Computed values

r²SCAN run on MgAl3 in Pm-3m finished: modulus of elasticity in shear = 43.4 GPa, Young's modulus of elasticity = 109 GPa, lateral contraction ratio ν = 0.26, mass density = 2.53 g cm⁻³, bulk modulus of elasticity = 75.0 GPa, universal anisotropic index = 0.10
r²SCAN run on NaSb5O8 in P-1 finished: calculated lowest direct energy gap with spin–orbit effects = 3.10 eV
r²SCAN run on PtRuSc₂ in P4/mmm finished: modulus of elasticity in shear = 74.9 GPa, Young's modulus of elasticity = 194 GPa, lateral contraction ratio ν = 0.29, mass density = 9.52 g cm⁻³, bulk modulus of elasticity = 157 GPa, universal anisotropic index = 0.05
r2SCAN shifted to the HSE06 gap run on KAlSi3O8 in P-1 finished: direct absorption edge (α = 1 μm⁻¹) = 7.78 eV, calculated E_onset − Eg = 0.95 eV, direct absorption edge (α = 10 μm⁻¹) = 8.84 eV, optical absorption coefficient for vertical transitions at a wavelength of 589 nm = 0.00 per μm, ideal PCE at 0.5 μm absorber thickness (direct transitions only) = 0.0 %
r²SCAN run on Al₆RhMg₂ in P3̄m1 finished: imaginary dielectric function ε2 (interband only) at 0.5 eV = 64, imaginary dielectric function ε2 (interband only) at 0.75 eV = 50, imaginary dielectric function ε2 (interband only) at 1 eV = 51, imaginary dielectric function ε2 (interband only) at 1.25 eV = 44, imaginary dielectric function ε2 (interband only) at 1.5 eV = 41, imaginary dielectric function ε2 (interband only) at 2 eV = 27
r²SCAN run on Na4InNp3S8 in R-3m finished: Np spin moment magnitude (with SOC) = 3.46 Bohr magnetons, total spin mag. moment incl. SO coupling = 11.50 μB per formula unit
r²SCAN run on PtYCa in Pnma finished: bulk modulus K = 60 GPa
r²SCAN run on NpLi₂Cl₆ in P4₂/mnm finished: ab-plane effective electron mass = 11 m₀
r²SCAN run on Ag₅Pd₂La₄ in P2/m finished: electron occupation of the 5d subshell per lanthanum atom = 2.2, EF-referenced center of mass of the occupied La 5d partial DOS = -2.16 eV, electron occupation of the 4f subshell per lanthanum atom = 0.2, EF-referenced center of mass of the occupied La 4f partial DOS = -2.33 eV, electron occupation of the 4d subshell per palladium atom = 9.2, EF-referenced center of mass of the occupied Pd 4d partial DOS = -3.48 eV
r2SCAN+U shifted to the HSE06 gap run on Ni₂SrK₃F₉ in P3̄m1 finished: refractive index extrapolated to infinite wavelength = 1.46, high-frequency relative permittivity = 2.14, n at 589 nm = 1.47, zero-frequency electronic birefringence Δn(0) = 0.009, birefringence (λ = 589 nm) = 0.010, reciprocal dispersive power = 80
r²SCAN run on Sc₂BiBa₃O₉ in P3̄m1 finished: volume = 15 Å³/atom
r²SCAN run on Nb2GaC in R-3m finished: imaginary dielectric function ε2 (interband only) at 0.5 eV = 46, imaginary dielectric function ε2 (interband only) at 0.75 eV = 51, imaginary dielectric function ε2 (interband only) at 1 eV = 36, imaginary dielectric function ε2 (interband only) at 1.25 eV = 21, imaginary dielectric function ε2 (interband only) at 1.5 eV = 19, imaginary dielectric function ε2 (interband only) at 2 eV = 19
r²SCAN run on Zr₅HfP₆ in C2/m finished: ħω_p (intraband, unscreened) = 6.09 eV, minimum unscreened plasma energy over polarizations = 5.91 eV, position of the lowest plasmon resonance = 18.99 eV, localised surface plasmon Q factor (−ε1/ε2) for 633 nm light = 0.10, solar absorptance of an opaque sample = 39 %, light transmittance τv of a 10 nm layer = 44 %
r²SCAN run on Ga₂RhMn in P4/mmm finished: EFG Vzz (Ga) = -4.31 ×10²¹ V/m², quadrupole asymmetry parameter for gallium = 0.11, unsigned quadrupole coupling constant (QCC) of Ga = 17.8 MHz, highest Ga NQR frequency = 8.92 MHz
r²SCAN run on Zn₉Co₃Sc in C2/m finished: electron occupation of the 3d subshell per scandium atom = 2.2, EF-referenced center of mass of the occupied Sc 3d partial DOS = -1.93 eV, electron occupation of the 3d subshell per cobalt atom = 8.0, EF-referenced center of mass of the occupied Co 3d partial DOS = -2.12 eV, electron occupation of the 3d subshell per zinc atom = 10, EF-referenced center of mass of the occupied Zn 3d partial DOS = -7.58 eV
HSE run on PbO₂ in P2₁/m finished: magnitude of the largest O magnetic moment within atomic spheres = 0.60 Bohr magnetons
r²SCAN run on Sr₂BaSi₃O₉ in P1̄ finished: electron effective mass = 0.46 m₀
r²SCAN run on CuCoHf₄As₂ in Pm finished: Hf 5d PDOS at EF (states/eV/Hf atom) = 0.70, Co 3d PDOS at EF (states/eV/Co atom) = 0.66, Cu 3d PDOS at EF (states/eV/Cu atom) = 0.15, As 4s PDOS at EF (states/eV/As atom) = 0.010, As 4p PDOS at EF (states/eV/As atom) = 0.080
r2SCAN+U shifted to the HSE06 gap run on FeCoLi₄O₆ in P1 finished: refractive index extrapolated to infinite wavelength = 2.43, high-frequency relative permittivity = 5.91, n at 589 nm = 2.78, zero-frequency electronic birefringence Δn(0) = 0.444, birefringence (λ = 589 nm) = 0.617, direct absorption edge (α = 1 μm⁻¹) = 2.13 eV
r²SCAN run on Ca₃Si₈P₁₄ in P2₁/c finished: splitting of the top two valence bands = 0.19 eV
r²SCAN run on InCo₄Hf in F4̄3m finished: Co–Co nearest-neighbor distance = 2.42 Å, Hf–Co nearest-neighbor distance = 2.86 Å, Co–In nearest-neighbor distance = 2.87 Å
r2SCAN+rVV10 run on PaS2Br2 in C2/m finished: hole mass along the b-axis = 2.1 m₀, hole eff. mass (a direction) = 9.8 m₀
HSE run on FeOF in P2₁/c finished: calculated band gap = 3.9 eV
r²SCAN run on Sn₃Pd₅Sr₂ in Ibam finished: EFG Vzz (Sr) = -0.41 ×10²¹ V/m², quadrupole asymmetry parameter for strontium = 1, unsigned quadrupole coupling constant (QCC) of Sr = 3.04 MHz, highest Sr NQR frequency = 0.462 MHz